Simulation summary

Within r2SCAN+rVV10, Fe2PbI6 in C2/m is found to have a volume of 35.6 Å³/atom.
Within r²SCAN, AgLi3Cs2Cl4I2 in P1 is found to have a density of 3.388 g/cm³, a mean distance to the nearest neighbour of 2.591 Å, a lattice constant a of 6.057 Å, a lattice constant b of 7.680 Å, a lattice constant c of 8.711 Å and a mean distance from Li to its 2 nearest neighbours of 2.275 Å.
Within GGA-PBEsol, ZnMgSeS in P1 (+1.2% (001) biaxial strain) is found to have a theoretical band gap of 1.79 eV.
B2 RuAl in Pm-3m (+1% biaxial strain in the (110) plane) was studied in PET-MAD-S 1.6 (machine-learned potential), where its energy relative to the unstrained cell equals 3.106 meV/atom and its mean in-plane stress, positive in tension equals 3.664 GPa.